Simulation summary

Task: estimate the DFT-r2SCAN result for GaIn4As4P (R3m).
Answer: E_form -0.36 eV atom⁻¹

Q: What does DFT-PBEsol give for Sr8Sn3GeP8 (P1) (remark: doubtful)?
A: The hole conductivity effective mass (directional harmonic mean) is 0.824 m0.